Compound & Symmetry & System & Functional & Remark & Axial ⁹¹Zr hyperfine coupling b (A∥ = a + 2b) [MHz] \\
\hline
ordered Hf$_{0.5}$Zr$_{0.5}$O$_2$ & Pc, #7 & silver dopant on a hafnium site (Ag$_\text{Hf}$), polar orthorhombic phase, Hf and Zr in alternate (001) planes, charge +1, spin 1, about C1 symmetry, nucleus: Zr with 7 O at 2.02 to 2.26 Å, 4.37 Å from the atom with the most spin & DD-PBE0 on HSE06 geometries & hardly checked against measurements for such a metal; a lower, rearranged state exists; the isotropic part lacks core polarization & -0.38 \\
monoclinic ZrO$_2$ & P2$_1$/c, #14 & hafnium dopant on a zirconium site paired with an aluminum dopant on a zirconium site (Hf$_\text{Zr}$–Al$_\text{Zr}$), charge 0, spin 1/2, about C1 symmetry, nucleus: Zr with 7 O at 2.05 to 2.32 Å, 2.32 Å from the atom with the most spin & HSE & a lower, rearranged state exists; the isotropic part lacks core polarization & 0.56 \\